1. Ni2AuZn8 (C2/m): r2SCAN color coordinate L* 84, a* coordinate in CIELAB color space 0.00, b* value 0.00, C* value in CIELAB color space 0.00
2. Lu2Pt intermetallic (Pnma, No. 62): r2SCAN color coordinate L* 76, a* coordinate in CIELAB color space -3, b* value 5, C* value in CIELAB color space 6
3. ordered ScMg1.5Zn0.5Au (P-4m2, No. 115): r2SCAN color coordinate L* 72, a* coordinate in CIELAB color space 6, b* value 7, C* value in CIELAB color space 9
4. Pd3CuZn4 intermetallic (P4/mmm, No. 123): r2SCAN color coordinate L* 84, a* coordinate in CIELAB color space 3, b* value 13, C* value in CIELAB color space 13
5. Sc6Ru5Cu intermetallic (Immm, No. 71): r2SCAN color coordinate L* 72, a* coordinate in CIELAB color space 1, b* value 5, C* value in CIELAB color space 5
6. MnAl3 intermetallic (I4/mmm, No. 139): r2SCAN color coordinate L* 82, a* coordinate in CIELAB color space -2, b* value -2, C* value in CIELAB color space 2
7. LaInAl intermetallic (P-6m2, No. 187): r2SCAN color coordinate L* 73, a* coordinate in CIELAB color space 2, b* value -1, C* value in CIELAB color space 3
8. ZrH2Cl3 (P6_3/mmc, No. 194): r2SCAN+rVV10 color coordinate L* 54, a* coordinate in CIELAB color space 15, b* value 41, C* value in CIELAB color space 43
9. MgIr4Ga3 intermetallic (P4/mmm, No. 123): r2SCAN color coordinate L* 73, a* coordinate in CIELAB color space 1, b* value 1, C* value in CIELAB color space 1
10. In2Sn2S3 (C2/c): r2SCAN+rVV10 color coordinate L* 75, a* coordinate in CIELAB color space 1, b* value -1, C* value in CIELAB color space 2
11. Hf6RuIr5 intermetallic (P2/m, No. 10): r2SCAN color coordinate L* 76, a* coordinate in CIELAB color space 1, b* value 6, C* value in CIELAB color space 6
12. Ba3Mg2Ag4Zn2 (P-3m1): r2SCAN color coordinate L* 86, a* coordinate in CIELAB color space 0.00, b* value 0.00, C* value in CIELAB color space 1